Simulation summary

Formula & Case & Method & Remark & Out-of-plane polar cation-anion offset in cation plane 13 [Å] & Out-of-plane polar cation-anion offset in cation plane 14 [Å] & Out-of-plane polar cation-anion offset in cation plane 15 [Å] & Out-of-plane polar cation-anion offset in cation plane 16 [Å] & Out-of-plane polar cation-anion offset in cation plane 17 [Å] \\
\hline
tetragonal BaTiO$_{3}$(001) thin film (space group P4mm) with vanadium (001) top and bottom electrodes shorted together & 17 cation planes thick, ending in BaO, bcc V strained to fit the film, started as one domain, polarity named as it started, planes counted from the interface that the polarization points away from & r2SCAN+rVV10 & not checked against measurements; the electrode is strained by up to 5.9%; the film split into two opposed domains, so its polarization and field are only means & -0.11 & -0.17 & -0.18 & -0.23 & -0.52 \\